Crystal & Symmetry & Method & Average volume per atom [Å^3/atom] \\
\hline
HfZrRuN₃ & #156 & mBEEF & 10.9 \\